Calculated properties

AsGa4NP2 [P3m1, #156], neutral As vacancy defect (v_As), 32-atom supercell, elemental reference states by HSE06 hybrid DFT (remark: doubtful: it includes the strain energy of another functional's geometry) → formation energy 2.7 eV
Ge2PdY3Zn3 [P31m, #157], neutral Zn antisite on the Ge site (Zn_Ge), 54-atom supercell, elemental reference states by PET-OMat-S (machine-learned potential) → formation energy 1.2 eV
TlCdCrCl6 [P312], neutral Cl vacancy, 27-atom cell, from the pure elements by r2SCAN+rVV10 (remark: doubtful: it includes the strain energy of another functional's geometry) → formation energy 2.6 eV
F5H2K2OV [C2/c, #15], neutral O vacancy defect (Va_O), 44-atom supercell, elemental reference states by HSE06 hybrid DFT → formation energy 3.9 eV
KNa2O3PS [Cm, #8], neutral S vacancy defect (v_S), 32-atom supercell, elemental reference states by DFT-LDA (remark: doubtful: it includes the strain energy of another functional's geometry) → formation energy 3.3 eV
TiMo2Al8 [Cm], neutral Mo vacancy (next to 11 Al and 1 Ti), 33-atom cell, from the pure elements by r2SCAN meta-GGA → formation energy 2.1 eV
Ga2In2PSb3 [Cm, #8], neutral P antisite on the Sb site (P_Sb) (site 6 of 6), 48-atom supercell, elemental reference states by DFT-LDA (remark: doubtful: it includes the strain energy of another functional's geometry) → formation energy 0.2 eV
Al2GaInN4 [I-42m, #121], neutral Ga antisite on the N site (Ga_N), 40-atom supercell, elemental reference states by PET-OMat-S (machine-learned potential) → formation energy 6.5 eV
Cd4Zn2S3Te3 [P1], neutral Cd vacancy (site 3 of 4), 24-atom cell, from the pure elements by HSE06 hybrid DFT (remark: doubtful: it includes the strain energy of another functional's geometry) → formation energy 3.7 eV
Ag3CuLa2Sn4 [P-4m2, #115], neutral Sn vacancy defect (v_Sn) (site 2 of 3), 30-atom supercell, elemental reference states by r2SCAN meta-GGA (remark: doubtful: it includes the strain energy of another functional's geometry) → formation energy 0.7 eV
Ge3Si2Sn [Pmm2, #25], neutral Si vacancy defect (v_Si) (next to 2 Si and 2 Sn), 24-atom supercell, elemental reference states by DFT (PBEsol) → formation energy 2.0 eV
Ga6InP7 [Imm2, #44], neutral P vacancy defect (v_P) (site 4 of 4), 28-atom supercell, elemental reference states by HSE06 hybrid DFT (remark: doubtful: it includes the strain energy of another functional's geometry) → formation energy 3.0 eV
cubic GaN, neutral N vacancy defect (v_N), 32-atom simulation cell, Ga-rich chemical potentials by PET-OMat-S+D3(BJ) (machine-learned potential) → formation energy 1.7 eV
Ca2Pt3CuAs4 [P-4m2], neutral Cu-on-As antisite (site 1 of 3), 30-atom cell, from the pure elements by PET-OMat-S (machine-learned potential) → formation energy 0.4 eV
ZnPS3, neutral P vacancy in a sheet, 30-atom cell, from the pure elements by DFT-LDA (remark: doubtful: it includes the strain energy of another functional's geometry) → formation energy 2.3 eV
AgAl4Pd3Y2 [P-4m2, #115], neutral Al vacancy defect (v_Al) (site 2 of 3), 30-atom supercell, elemental reference states by AM05 (remark: doubtful: it includes the strain energy of another functional's geometry) → formation energy 2.2 eV